With DD-RSH-CAM, we obtain for a palladium interstitial (Pd_i) in C1 N4 Si2 in Aea2 a d_min(Pd–N), q = +2 of 2.06 Å, a d_min(Pd–N), q = +1 of 2.25 Å, a d_min(Pd–N), q = 0 of 2.08 Å, a d_min(Pd–C), q = -1 of 2.03 Å, a d_min(Pd–C), q = -2 of 2.03 Å and a d_min(Pd–C), q = -3 of 1.98 Å.